Computed values

## NiIn2 (#225)
SCAN results
remark: doubtful: the k-mesh, or the interpolation on it, may be too coarse
D(E) averaged from about 0.4 eV below to about 0.4 eV above E_F: 0.395 states/eV per atom

## IrNiCuAl3 (P4mm)
hybrid DFT (HSE06) results
D(E) averaged from about 0.4 eV below to about 0.4 eV above E_F: 0.170 states/eV per atom

## Ba2Pd2Si3Ge3 (C2)
hybrid DFT (HSE06) results
D(E) averaged from about 0.4 eV below to about 0.4 eV above E_F: 0.297 states/eV per atom
maximum phonon frequency at Γ (simulation cell): 304.0 cm-1
E_mix (ref. BaPdSi3 and BaPdGe3, both I4mm): 7.949 meV per atom

## ordered ZrTe0.25Se0.75 (#107)
HSE06+D3(BJ) results
D(E) averaged from about 0.4 eV below to about 0.4 eV above E_F: 0.416 states/eV per atom
maximum phonon frequency at Γ (simulation cell): 259.0 cm-1
E_mix (ref. ZrTe and ZrSe, both P4/nmm): 27.60 meV per atom

## Hf2NbSe6 (#148)
OFR2 results
D(E) averaged from about 0.4 eV below to about 0.4 eV above E_F: 0.474 states/eV per atom

## MgMnPt2 (#47), uniaxial strain ε = +2.25% along [110]
DFT (LDA) results
D(E) averaged from about 0.4 eV below to about 0.4 eV above E_F: 0.407 states/eV per atom
largest atomic spin magnetic moment: 3.768 μ_B

## Ba2Cd (#12)
DFT-PBEsol results
D(E) averaged from about 0.4 eV below to about 0.4 eV above E_F: 1.024 states/eV per atom
maximum phonon frequency at Γ (simulation cell): 87.60 cm-1

## Ag2Cu2Al7In (#42)
hybrid DFT (HSE06) results
D(E) averaged from about 0.4 eV below to about 0.4 eV above E_F: 0.237 states/eV per atom
maximum phonon frequency at Γ (simulation cell): 305.5 cm-1
E_mix (ref. AgCuIn4 and AgCuAl4, both P4/mmm): 25.16 meV per atom